Simulation summary

crystal; space group; system; theory; result
titanium disulfide; -; sheet; DFT (PBE); electron affinity χ 5.72 eV
HfTa2; Fd-3m; -; WC; density of states N(E) averaged over approximately E_F ± 0.2 eV 2.083 states/eV per atom
scandium indium gallium nitride (Sc2InGa2N5); R-3m; -; optB88-vdW; calculated E_gap 0.97 eV
ZnCdSSe; P3m1; -; Stillinger-Weber (force field); cell volume per atom 23.6 Å³/atom